Simulation summary

crystal  space group  method  result
HgMg2S3  Fdd2, #43  r²SCAN  crystal density 4.04 g/cm3; formation energy with respect to competing phases 34 meV atom⁻¹; E_coh 3.29 eV per atom
Cs7Cu7O16  Cmcm, #63  r²SCAN+U  crystal density 3.68 g/cm3; formation energy with respect to competing phases 59 meV atom⁻¹
PdPb  P63/mmc  r²SCAN  crystal density 11.83 g/cm3; formation energy with respect to competing phases -14 meV atom⁻¹; E_coh 3.75 eV per atom; density of states at the Fermi level 0.51 per eV per atom
Ni3BaGe2  P63/mmc, #194  r²SCAN  crystal density 7.16 g/cm3; formation energy with respect to competing phases 22 meV atom⁻¹; E_coh 4.37 eV per atom; density of states at the Fermi level 0.54 per eV per atom